{"compound": "Sb2SSeTe", "system": "point defect Sn(Sb) (site 4 of 6) in a sheet, substitution level 1/18", "method": "DFT (PBEsol)", "remark": "doubtful", "work function [eV]": 5.31}
{"compound": "Co4Ni3", "space_group": "Immm", "system": "(100)-oriented surface, film 3.6 angstroms in thickness", "method": "DFT (PBEsol)", "work function [eV]": 4.52}
{"compound": "Th2NSbO", "system": "(100) film, about 10 Å thick, with Hf for the outermost Th", "method": "r2SCAN meta-GGA", "work function [eV]": 3.63}
{"compound": "BaZnIn", "space_group": "C2/m", "system": "(010) surface, 10.0 Å film", "method": "r2SCAN meta-GGA", "work function [eV]": 3.04}